DFT results

Al$_{2}$Ga$_{2}$SbAs$_{3}$ (Fmm2, #42) | r2SCAN+rVV10, averaged at 300 K | ⟨m$_{h}$*⟩ 0.41 m₀
GeCl$_{2}$ (germanium(II) chloride) (Pbcn, #60) | r2SCAN, averaged at 300 K | ⟨m$_{h}$*⟩ 0.90 m₀
Hg$_{2}$AgAsO$_{4}$ (Pbam, #55) | r2SCAN, averaged at 300 K | ⟨m$_{h}$*⟩ 0.84 m₀
SbSeBr (antimony selenobromide) (P3m1, #156) | r2SCAN+rVV10, averaged at 300 K | ⟨m$_{h}$*⟩ 0.83 m₀
AlSrSiH (P3m1, #156) | r2SCAN, averaged at 300 K | ⟨m$_{h}$*⟩ 0.69 m₀
SiI (P6$_{3}$/mmc, #194) | r2SCAN, averaged at 300 K | ⟨m$_{h}$*⟩ 0.93 m₀
SnYSbO$_{6}$ (P312, #149) | a calculation of effective masses (r2SCAN on HSE06's structure, without spin-orbit coupling) | ⟨m$_{h}$*⟩ 5.77 m₀ | DOS effective mass of electrons m$_{de}$ 0.40 m₀ | electron effective mass in the lightest direction 0.38 m₀ | heaviest principal electron mass 0.47 m₀ | CB to CB+1 separation ΔE at the CBM k-point 3.19 eV | hole density-of-states effective mass 14.26 m₀
In$_{3}$AsSe$_{2}$S (R3m, #160) | a calculation of effective masses (r2SCAN on HSE06+D3's structure, without spin-orbit coupling) | ⟨m$_{h}$*⟩ 0.73 m₀ | DOS effective mass of electrons m$_{de}$ 0.10 m₀ | electron effective mass in the lightest direction 0.11 m₀ | heaviest principal electron mass 0.12 m₀ | CB to CB+1 separation ΔE at the CBM k-point 1.63 eV | hole density-of-states effective mass 1.91 m₀
TeO$_{2}$ (tellurium dioxide) (P2$_{1}$/c, #14) | r2SCAN, averaged at 300 K | ⟨m$_{h}$*⟩ 1.13 m₀
Sr$_{3}$CdTa$_{2}$O$_{9}$ (strontium cadmium tantalum oxide) (P$\bar{3}$m1, #164) | r2SCAN, averaged at 300 K | ⟨m$_{h}$*⟩ 0.88 m₀
Zn$_{3}$(BO$_{3}$)$_{2}$ (zinc orthoborate) (Pnnm, #58) | r2SCAN, averaged at 300 K | ⟨m$_{h}$*⟩ 1.52 m₀
intermetallic NaBaBi (P$\bar{6}$2m, #189) | r2SCAN+rVV10, averaged at 300 K | ⟨m$_{h}$*⟩ 0.31 m₀